Calculated properties

Task: estimate the MS-B86bl result for CaPt$_2$BP (space group No. 107).
Answer: DOS near E$_F$ (about ±0.2 eV) 0.427 states/eV per atom